With HSE06 + spin-orbit coupling, we obtain for n-type carriers in tetragonal Ba3Sc2O5S (P4/mmm, tetragonal) a thermoelectric power at 600 K and a carrier density of 1e+18 cm⁻³ of -543 uV/K, a thermoelectric power at 600 K and a carrier density of 1e+19 cm⁻³ of -348 uV/K, a thermoelectric power at 600 K and a carrier density of 1e+20 cm⁻³ of -174 uV/K and a thermoelectric power at 600 K and a carrier density of 1e+21 cm⁻³ of -62 uV/K.

Calculations on LiHoO2 (P21/c) with r2SCAN yield a mean on-site force constant Φii of Li of 72 N/m, a mean on-site force constant Φii of Ho of 278 N/m and a mean on-site force constant Φii of O of 168 N/m.